Calculated properties

Calculations on Ir3MgLa2P4 (P-4m2) with r2SCAN yield an unscreened intraband plasma energy of 4.07 eV, a minimum unscreened plasma energy over polarizations of 2.77 eV, a lowest plasmon frequency of 17.32 eV, an opaque-surface solar absorptance α_sol of 50 %, a visible transmittance T_vis at a film thickness of 10 nm of 41 % and a hyperbolic bandwidth of 0.00 eV.

With r2SCAN, we obtain for OsCs2O2F4 (I4/mmm) an atomic volume of 21 A^3/atom.